Calculated properties

ZrTiN2 [R-3m], neutral Ti vacancy, 32-atom cell, from the pure elements by MACE-MPA-0 (machine-learned potential) -> defect formation energy 3.47 eV
alpha-Si3N4 [P31c], Ge substituting for N (site 4 of 4), 1 in 16 by PBEsol -> lattice constant a 7.917 Å, lattice constant c 5.644 Å, mean distance from the doped site to its 3 nearest neighbours 2.245 Å, change in volume per atom 3.887 %
quartz-type GeO2, neutral fluorine at an interstitial site, Ge-rich environment, 27 atoms per supercell by SevenNet-l3i5+D3(BJ) (machine-learned potential) -> defect formation energy 0.12 eV
ordered GaP0.4As0.6 [Cm], neutral arsenic-site vacancy (site 1 of 2), 30-atom host supercell by LDA (remark: doubtful) -> net spin moment of the cell 0.304 μB, largest spin moment on one atom 0.042 μB
FeB-type TiSi(0 1 0) slab [Pnma], 3.6 Å thick by r2SCAN -> surface energy 2.04 J/m2
HfO2, (100) film, about 10 Å thick, with Se for the outermost O by PBE -> mean distance to the nearest neighbour 2.128 Å, height between the outermost atoms 10.61 Å, distance from a replaced site to the nearest atom of the rest of the film 2.545 Å
NiAs-type CrTe(11-20) slab, 8.1 Å thick by PBE (remark: doubtful: it includes the strain energy of another functional's geometry) -> surface energy 0.47 J/m2
Sr2FeH6(1 1 1) slab [Fm-3m], 12.9 Å thick by HSE06 (remark: doubtful) -> calculated smallest direct gap 2.771 eV
Ta2W3Ge5Si5 [Cm], neutral silicon-site vacancy (next to 1 Ge, 4 Si, 4 Ta and 1 W), 45-atom host supercell by PBEsol -> density of states within about 0.4 eV of the Fermi level 0.304 states/eV per atom
TaNb2C3(0 0 1) slab [Immm], 14.3 Å thick by vdW-DF-cx -> work function 4.03 eV
MgSnO3(0 0 1) slab [C2/m], 12.0 Å thick by PBE -> ionization energy 6.96 eV
In2NP(11-20) slab [R3m], 3.8 Å thick by PET-OMAD-S (machine-learned potential) -> surface energy 0.53 J/m2
YTaSe2S4 [Pm] by SevenNet-0 (machine-learned potential) (remark: doubtful: it includes the strain energy of another functional's geometry) -> energy of mixing from YTaS6 and YTaSe6 in the Pm structure 9.101 meV/atom
ordered Ge0.5Sn0.5O2 [Cmmm] by r2SCAN -> calculated band gap 1.73 eV
InN(1 1 0) slab [F-43m], 14.3 Å thick by WC (remark: doubtful: it includes the strain energy of another functional's geometry) -> surface energy 1.40 J/m2
rock-salt TiN [Fm-3m], Mn substituting for Ti, 1 in 16 by PBE (remark: doubtful: a missing or small moment may come from starting with too little spin, or none) -> substitution energy 3.73 eV
Sc3In2N5 [C2/m] by r2SCAN (remark: doubtful) -> hole mass (harmonic mean over directions) 0.835 m_e
zinc-blende AlP by PW91 -> calculated band gap 1.64 eV; vs lab value: band gap 2.45 eV (300 K, indirect)
Mg5ZnO6 [C2/m], Au substituting for Mg (site 3 of 3), 20% Au by PBE -> calculated widest gap near the Fermi level 0.599 eV, calculated gap between filled and empty levels 0.000 eV
HfTaNbC3(0 1 0) slab [Imm2], 9.0 Å thick by PBE -> work function 3.40 eV
BaFe2Al9 [P6/mmm], cobalt substituting for iron, substitution level 1/4 by PBEsol -> density of states within about 0.4 eV of the Fermi level 0.496 states/eV per atom
SiC(11-20) slab [R-3m], 10.8 Å thick by MACE-MPA-0 (machine-learned potential) -> surface energy 1.85 J/m2; vs lab value: SiC (hexagonal, P63mc): mean surface energy 3 J/m²
ZrGeO4 [C2/m] by PBE (remark: doubtful: it includes the strain energy of another functional's geometry) -> energy of formation -2.46 eV/atom
spinel Cd2SnO4, neutral tin-site vacancy, 28-atom host supercell by PBE -> calculated gap between filled and empty levels 0.000 eV